Calculated properties

Compound & Symmetry & Case & Method & Remark & Result \\
\hline
hafnium zirconium tantalum sulfide Hf$_2$Zr$_2$TaS$_{10}$ & P-3m1 & neutral hydrogen interstitial defect, 45-atom supercell, referenced to the pure elements & SevenNet-0 (machine-learned potential) & doubtful: it includes the strain energy of another functional's geometry & defect formation energy 0.48 eV \\
zirconium disulfide (ZrS$_2$) & Fd-3m & - & DFT-PBEsol & - & cell volume per atom 22.8 Å³ per atom \\
barium strontium titanium sulfide BaSrTiS$_4$ & P2$_1$/m & yttrium dopant on a strontium site, sublattice concentration 1/4 & DFT-r2SCAN & - & total spin moment per cell 0.997 μ_B; largest atomic spin magnetic moment 0.375 μ_B \\
La2Pd2Cu & Immm & (100) surface, 6.8 Å film & DFT-HSE06 & - & work function φ 2.99 eV \\
MnFe2Ni3 & Amm2 & (010) surface, 5.2 Å film & DFT-r2SCAN & - & magnetic moment per atom 2.05 μB per atom \\
Cd$_2$Zn$_3$S$_2$Te$_3$ & R3m & - & Stillinger-Weber (force field) & - & G$_H$ 27.77 GPa; modulus of elasticity (Hill average) 72.80 GPa; elastic constant C$_{11}$ 106.6 GPa; elastic constant C$_{12}$ 48.13 GPa; elastic constant C$_{13}$ 40.94 GPa; elastic constant C$_{33}$ 104.3 GPa \\
TaSiP(100) surface & P4/nmm & 5.1 Å thick film & DFT-HSE06 & doubtful: it includes the strain energy of another functional's geometry & γ$_{surf}$ 2.41 J/m² \\
uranium rhenium silicide U$_4$Re$_7$Si$_6$ & Im-3m & neutral silicon vacancy, 34-atom supercell, referenced to the pure elements & DFT-HSE06 & doubtful: it includes the strain energy of another functional's geometry & defect formation energy 4.37 eV \\
intermetallic SrLa$_5$In$_4$ & P4/mmm & - & r2SCAN+D3(BJ)-ATM+SOC & doubtful: it includes the strain energy of another functional's geometry & formation energy -0.47 eV/atom \\
barium strontium rhodium oxide BaSrRhO$_3$ & C2/m & (100) surface, 6.5 Å thick film & r2SCAN+D3(BJ) & - & N(E) within ~0.2 eV of E$_F$ 0.376 states/eV per atom \\
Ga$_3$PAs$_2$ & P3m1 & tellurium dopant on a phosphorus site (site 2 of 2), 25% Te doping & DFT-r2SCAN & - & lattice parameter a 3.987 Å; c-axis length 19.88 Å; mean distance between the dopant and its 4 nearest neighbours 2.720 Å; relative change in mean atomic volume 4.234 % \\
intermetallic Pt$_3$NiCuAl$_7$ & Amm2 & neutral aluminum vacancy (site 2 of 5), supercell of 24 atoms & HSEsol & - & N(E) within ~0.4 eV of E$_F$ 0.334 states/eV per atom \\
SrMnAsO$_6$ & P312 & - & OFR2 & - & N(E) within ~0.4 eV of E$_F$ 0.296 states/eV per atom; degree of spin polarisation around E$_F$ 97.61 %; largest atomic spin magnetic moment 2.138 μ_B \\
PtI$_2$Br & C2/c & - & DFT-HSE06 & - & computed E$_{gap}$ 0.93 eV \\
cesium potassium cadmium antimonide CsKCd$_2$Sb$_2$ & P-3m1 & neutral antisite antimony on the cadmium sublattice, supercell of 24 atoms & DD-r2SCANH & doubtful & total spin moment per cell 0.500 μ_B; largest atomic spin magnetic moment 0.149 μ_B \\
barium tin niobium oxide BaSnNb$_2$O$_8$ & C2/m & (100) surface, 13.5 Å thick film & vdW-DF3-opt2 & doubtful: it includes the strain energy of another functional's geometry & γ$_{surf}$ 1.62 J/m² \\
vanadium chromium gallium selenide V$_2$Cr$_2$GaSe$_8$ & Imm2 & (110) surface, 15.1 Å thick film & DFT-PBEsol & - & work function φ 5.05 eV \\
Hf$_7$Nb$_{13}$MoW$_7$C$_{21}$ & R3 & - & r2SCAN+SOC & - & N(E) within ~0.4 eV of E$_F$ 0.310 states/eV per atom \\
Ge3SeTe2 & P3m1 & P substituting for Se, 1 in 4 & DFT-r2SCAN & - & ΔE$_{sub}$ 0.96 eV \\
Cs$_3$ClBr$_2$(10-10) surface & P-3m1 & 4.3 Å thick film & DFT-PBEsol & - & E$_{vac}$ − E$_{VBM}$ 5.00 eV \\
Hf3ZrC4 & P4/mmm & (110) surface, 9.2 Å film & DFT-PBEsol & - & work function φ 4.07 eV \\
intermetallic Ti$_5$Sn$_3$ & P6$_3$/mcm & cadmium dopant on a tin site, sublattice concentration 1/12 & r2SCAN+SOC & - & N(E) within ~0.4 eV of E$_F$ 0.840 states/eV per atom \\
ScIn2AlN4 & P2/m & neutral In vacancy (site 1 of 2), 32-atom cell & DFT-r2SCAN & doubtful: the moment doesn't fit the electron count, so bands are partly filled on this k-mesh & total spin moment per cell 1.196 μ_B; largest atomic spin magnetic moment 0.186 μ_B \\
Cs$_2$AlH$_3$F$_2$ & Amm2 & - & DFT-HSE06 & - & crystal density 3.352 g/cm^3; average nearest-neighbour interatomic distance 2.094 Å; lattice parameter a 3.939 Å; unit cell dimension b 9.122 Å; c-axis length 9.206 Å; average F nearest-neighbor distance 1.896 Å \\